Calculations on F-43m CdSe(110) on P-4m2 Ga2AsP(112) [zincblende (110)] with r2SCAN+rVV10 yield an interface separation energy of 0.58 J/m2, a shortest interfacial contact distance of 2.28 Å and a potential step due to the interface dipole of -0.04 eV.

Calculations on a Cu(111) contact to 1L-PtTe2 with r2SCAN+rVV10 with HSE06 band edges (remark: this method failed a lab check: a barrier's change between two contacts, against spectra) yield an n-type barrier height of 0.82 eV and a p-type barrier height of -0.169 eV.

With r2SCAN+rVV10, we obtain for the α-V3S(100)/orthorhombic GeS(100) interface a shortest interfacial contact distance of 2.32 Å and a potential step due to the interface dipole of -0.15 eV.

With r2SCAN+rVV10 with HSE06 band edges, we obtain for a cubic LuMg(111)/monoclinic ZnV2O6(10-1) Schottky contact (remark: this method failed a lab check: a barrier's change between two metals on one substrate) an n-type barrier height of 0.35 eV and a p-type barrier height of 3.23 eV.

With r2SCAN+rVV10 with HSE06 band edges, we obtain for a monoclinic TaAs2(20-1)/trigonal BaMg2P2(10-11) Schottky contact (remark: this method failed a lab check: a barrier's change between two metals on one substrate) an n-type barrier height of 0.94 eV and a p-type barrier height of 0.82 eV.

With r2SCAN+rVV10 with HSE06 band edges, we obtain for a tetragonal AgLaOS(001)/thortveitite-type In2Si2O7(110) junction a VBO (AgLaOS − In2Si2O7) of 3.11 eV and a CBO (AgLaOS − In2Si2O7) of 0.72 eV.

Calculations on the cubic TiN(100)/cubic YN(100) interface with r2SCAN+rVV10 yield a shortest interfacial contact distance of 2.42 Å and a potential step due to the interface dipole of 0.22 eV.

Calculations on a cubic BaF2(110)/proustite Ag3AsS3(11-20) junction with r2SCAN+rVV10 with HSE06 band edges yield a VBO (BaF2 − Ag3AsS3) of -4.22 eV and a CBO (BaF2 − Ag3AsS3) of 2.84 eV.

With HSE06, we obtain for AgI (space group F-43m) a calculated spin-orbit-corrected bandgap E_g of 2.28 eV. When it is measured, the band gap is 2.8 eV (zincblende).

With r2SCAN, we obtain for LaC2 deposited on GaN(0001) an interfacial energy per unit area (γ_int) of 1.02 J/m2.

Calculations on C54-TiSi2(010) contact on Si(001) with B_Si at the interface (sheet concentration of 1.35×10¹⁴ atoms/cm²) with r2SCAN (remark: another sort of site lies lower; an idealized interface; this method failed its lab check) yield an electron SBH of 0.48 eV and a Schottky barrier height for holes of 0.30 eV.

With r2SCAN with HSE06 band edges, we obtain for TiFe deposited on AlN(000-1) (remark: this method failed its lab check) an n-type barrier height of 2.39 eV and a p-type barrier height of 3.22 eV.

With r2SCAN, we obtain for Bi deposited on InP(100) an interfacial energy per unit area (γ_int) of 0.57 J/m2.

Calculations on a rhombohedral Al4C3(0001)/cubic MgRh2O4(111) junction with r2SCAN+rVV10 with HSE06 band edges yield a VBO (Al4C3 − MgRh2O4) of 0.95 eV and a CBO (Al4C3 − MgRh2O4) of -0.02 eV.

Calculations on Hf3Si2 deposited on Si(111), with interfacial Ca with r2SCAN with HSE06 band edges (remark: this method failed its lab check) yield an n-type barrier height of 0.48 eV and a p-type barrier height of 0.64 eV.

Calculations on the V(110)–rock salt-type MgO(001) interface with r2SCAN+rVV10 yield an interlayer distance at the interface of 2.32 Å.

With r2SCAN+rVV10 with HSE06 band edges, we obtain for a cubic ZrRu(111)/hexagonal MoTe2(0001) Schottky contact (remark: this method failed a lab check: a barrier's change between two metals on one substrate) an n-type barrier height of 0.36 eV and a p-type barrier height of 0.85 eV.

Calculations on the a-MgSiO3/GaN heterojunction with r2SCAN (remark: a learned potential made the glass) yield a density ρ of the insulating film of 2.592 g/cm3 and an optical dielectric constant of the insulator of 2.401.

With r2SCAN+rVV10 with HSE06 band edges, we obtain for a fluorite-type PrH2(111)/rhombohedral Ga7Te10(01-12) Schottky contact (remark: this method failed a lab check: a barrier's change between two metals on one substrate; 4f levels left out) an n-type barrier height of 0.53 eV and a p-type barrier height of 0.96 eV.

With r2SCAN, we obtain for the a-HfO2–NiTi interface (remark: a learned potential made the glass; this method failed a lab check: effective work function on HfO₂) an eWF of 3.618 eV.

Calculations on a tetragonal CdSnAs2(100)/chalcopyrite CuInTe2(001) junction, fit 2 with r2SCAN+rVV10 with dielectric-dependent hybrid r2SCAN band edges (remark: not checked against measurements) yield a VBO (CdSnAs2 − CuInTe2) of -0.45 eV and a CBO (CdSnAs2 − CuInTe2) of -1.04 eV.

Calculations on the trigonal Ag2F(10-10)/orthorhombic Sb2Se3(100) interface with r2SCAN+rVV10 yield a shortest interfacial contact distance of 2.35 Å and a potential step due to the interface dipole of 0.59 eV.

With r2SCAN with hybrid band edges, we obtain for the a-La0.8B0.2O1.5/4H-SiC heterojunction (remark: a learned potential made the glass) a valence band offset (barrier for holes from 4H-SiC into La0.8B0.2O1.5) of 1.933 eV.

Calculations on I-42d AgInS2(103) on I-42d AgAlS2(103) with r2SCAN+rVV10 yield an interface separation work (W_sep) of 1.67 J/m2, a shortest interfacial contact distance of 2.24 Å and an interface dipole barrier of -0.70 eV.

With r2SCAN+rVV10, we obtain for the tetragonal SrTiN2(001)/cubic CdSe(100) interface an interface separation energy of 0.86 J/m2, a shortest interfacial contact distance of 2.19 Å and a potential step due to the interface dipole of -1.93 eV.

With r2SCAN+rVV10, we obtain for the tetragonal Nb3Si2(100)/hexagonal NiAs(10-10) interface an interface separation energy of 3.00 J/m2, a shortest interfacial contact distance of 2.31 Å and a contact potential difference Φ(Nb3Si2) − Φ(NiAs) of -1.64 eV.

With r2SCAN+rVV10 with HSE06 band edges, we obtain for R-3m KPrTe2(10-14) on P-4m2 Ga2AsP(100) [zincblende (110)] (remark: 4f levels left out) a VBO (KPrTe2 − Ga2AsP) of -0.05 eV and a CBO (KPrTe2 − Ga2AsP) of -0.21 eV.

With r2SCAN+rVV10, we obtain for the cubic YMg(100)/monoclinic HfO2(10-1) interface a shortest interfacial contact distance of 2.14 Å and a potential step due to the interface dipole of 0.05 eV.

Calculations on P63/mmc CuScO2(10-10) on Cm ScAl3N4(010) [wurtzite (11-20)] with r2SCAN+rVV10 with HSE06 band edges yield a VBO (CuScO2 − ScAl3N4) of 0.04 eV and a CBO (CuScO2 − ScAl3N4) of -1.35 eV.

With r2SCAN, we obtain for the a-Al2O3–crystalline Mo3ZrN4 interface, with 7 interfacial O atoms per nm² (remark: a learned potential made the glass; this method failed its lab check) an eWF of 5.721 eV.

Calculations on Fm-3m Ir2P(110) on F-43m ZnS(110) with r2SCAN+rVV10 yield a shortest interfacial contact distance of 2.31 Å and a potential step due to the interface dipole of 0.05 eV.

With r2SCAN+rVV10, we obtain for Pa-3 PtP2(100) on I4/mmm SnF4(001) an interface separation energy of 0.48 J/m2, a shortest interfacial contact distance of 2.40 Å and a potential step due to the interface dipole of -1.60 eV.